Calculations on Li on the Mg site in Mg3RhPd2Ga3 in P-62m (substituted fraction x = 1/9) with TM yield a density of states within about 0.4 eV of the Fermi level of 0.422 states/eV per atom.
Calculations on a (010) slab of La2PtSn2 in C2/m (slab thickness = 7.0 Å) with r²SCAN+rVV10 yield a density of states within about 0.2 eV of the Fermi level of 0.713 states/eV per atom.
Calculations on In on the Ga site (site 4 of 7) in Ga7AlSe5S3 in P3m1 (substituted fraction x = 1/21) with r²SCAN+rVV10 yield a substitution energy of 0.1 eV.
With r²SCAN+SOC, we obtain for Ti2PdSi2 in P4/mbm a calculated band gap of 0.0 eV.